Q: What does r2SCAN meta-GGA give for Ru2TaZn [Fm-3m, cubic] (partner: sapphire(0001))?
A: The work of adhesion to sapphire(0001) by r2SCAN is 1.29 J/m² and the energy of the interface with sapphire(0001) by r2SCAN is 3.03 J/m².

Q: What does r2SCAN meta-GGA give for Hf3Ta5C4 [Pmc21] (partner: sapphire(0001), face: (1 0 2))?
A: The work of adhesion to sapphire(0001) by r2SCAN is 2.71 J/m².

Task: estimate the r2SCAN meta-GGA result for Al6HfNi6Ta5 [Cm, monoclinic] (partner: sapphire(0001)).
Answer: work of adhesion to sapphire(0001) by r2SCAN 2.78 J/m²

Task: estimate the r2SCAN meta-GGA result for ZrTi3Fe4Sb4 [P-43m] (partner: sapphire(0001)).
Answer: work of adhesion to sapphire(0001) by r2SCAN 2.24 J/m²

Task: estimate the r2SCAN meta-GGA result for Hf4Os3Zn [P4/mmm, tetragonal].
Answer: work of adhesion to sapphire(0001) by r2SCAN 1.29 J/m² and wetting ratio with sapphire(0001) by r2SCAN 0.32

Task: estimate the r2SCAN meta-GGA result for B2HfMoNi [Imm2, orthorhombic] (partner: sapphire(0001)).
Answer: work of adhesion to sapphire(0001) by r2SCAN 2.61 J/m² and wetting ratio with sapphire(0001) by r2SCAN 0.38

Q: What does r2SCAN meta-GGA give for AlNiTi [Cmcm, orthorhombic] (partner: sapphire(0001))?
A: The work of adhesion to sapphire(0001) by r2SCAN is 2.11 J/m².

Task: estimate the r2SCAN meta-GGA result for Re4Si2Y [P42/mnm, tetragonal] (partner: sapphire(0001)).
Answer: work of adhesion to sapphire(0001) by r2SCAN 1.94 J/m² and wetting ratio with sapphire(0001) by r2SCAN 0.35